First-principles data

According to r²SCAN+rVV10, Sb4As2Te3 (space group No. 8) (without spin polarization) has a theoretical density of 6.36 g/cc, a crystal binding energy relative to isolated atoms of 2.83 eV atom⁻¹ and a density of states at the Fermi energy of 0.048 per eV per atom.

At the DFT (r2SCAN) level, La3Si3Sb (space group Cmcm) shows a theoretical density of 5.47 g/cc, a formation energy with respect to competing phases of 42 meV/atom, a crystal binding energy relative to isolated atoms of 4.99 eV atom⁻¹ and a density of states at the Fermi energy of 0.41 per eV per atom.

According to DFT (r2SCAN), berlinite-type boron phosphate has a theoretical density of 3.06 g/cc, a formation energy with respect to competing phases of 27 meV/atom and a crystal binding energy relative to isolated atoms of 5.94 eV atom⁻¹. In the lab, it shows a density of 3.05 g/cm³ (quartz type, sink-float).

According to r²SCAN+rVV10, LaY3O6 (space group No. 206) (without spin polarization) has a theoretical density of 5.33 g/cc and a crystal binding energy relative to isolated atoms of 7.28 eV atom⁻¹.

At the r²SCAN+U+rVV10 level, alpha-PbO2-type manganese difluoride shows a theoretical density of 4.04 g/cc. In the lab, it shows a density of 3.99 g/cm³ (orthorhombic high-pressure phase (II), X-ray density, X-ray diffraction).

At the DFT (r2SCAN) level, AlN (space group R-3m) shows a theoretical density of 2.94 g/cc, a formation energy with respect to competing phases of 1074 meV/atom and a crystal binding energy relative to isolated atoms of 4.75 eV atom⁻¹. When AlN (P63mc) is measured, the cohesive energy is 5.76 eV per atom (heats of formation). When AlN (hexagonal, P63mc) is measured, the density is 3.25 g/cm³ (293 K).

According to DFT (r2SCAN), MnZr3N5 (space group No. 8) has a theoretical density of 5.49 g/cc and a crystal binding energy relative to isolated atoms of 6.40 eV atom⁻¹.

At the DFT (r2SCAN) level, CuMnS4 (space group P21/c) shows a theoretical density of 3.98 g/cc, a formation energy with respect to competing phases of 59 meV/atom, a crystal binding energy relative to isolated atoms of 3.61 eV atom⁻¹ and a density of states at the Fermi energy of 0.29 per eV per atom.

According to DFT (r2SCAN), MnP-type PdGe (space group Pnma) has a theoretical density of 9.21 g/cc, a formation energy with respect to competing phases of -27 meV/atom, a crystal binding energy relative to isolated atoms of 4.41 eV atom⁻¹ and a density of states at the Fermi energy of 0.25 per eV per atom.

At the DFT (r2SCAN) level, vanadium disilicide (VSi2) (space group No. 63) shows a theoretical density of 4.60 g/cc, a crystal binding energy relative to isolated atoms of 4.94 eV atom⁻¹ and a density of states at the Fermi energy of 0.454 per eV per atom. In the lab, VSi2 (hexagonal, P6222) shows a density of 4.5 g/cm³.

At the r²SCAN+rVV10 level, PtWSe4 (space group P-3m1) shows a theoretical density of 7.93 g/cc, a formation energy with respect to competing phases of 235 meV/atom, a crystal binding energy relative to isolated atoms of 4.51 eV atom⁻¹ and a density of states at the Fermi energy of 0.19 per eV per atom.

According to r²SCAN+rVV10, VOSe (space group No. 12) has a theoretical density of 5.02 g/cc, a formation energy with respect to competing phases of 56 meV/atom, a crystal binding energy relative to isolated atoms of 5.23 eV atom⁻¹ and a density of states at the Fermi energy of 0.31 per eV per atom.

According to DFT-PBEsol, ThCr2GeC (space group No. 63) has a theoretical density of 9.30 g/cc, a formation energy with respect to competing phases of 93 meV/atom and a density of states at the Fermi energy of 0.50 per eV per atom.

At the DFT (r2SCAN) level, W4MnB4 (space group Immm) shows a theoretical density of 14.50 g/cc, a formation energy with respect to competing phases of 49 meV/atom, a crystal binding energy relative to isolated atoms of 7.01 eV atom⁻¹ and a density of states at the Fermi energy of 0.30 per eV per atom.

According to r²SCAN+rVV10, Cu6InP3 (space group P3m1) has a theoretical density of 6.51 g/cc, a formation energy with respect to competing phases of 73 meV/atom, a crystal binding energy relative to isolated atoms of 3.88 eV atom⁻¹ and a density of states at the Fermi energy of 0.24 per eV per atom.

According to DFT (r2SCAN), MnScN2 (space group P21/c) has a theoretical density of 5.07 g/cc, a formation energy with respect to competing phases of 12 meV/atom, a crystal binding energy relative to isolated atoms of 5.58 eV atom⁻¹ and a density of states at the Fermi energy of 0.06 per eV per atom.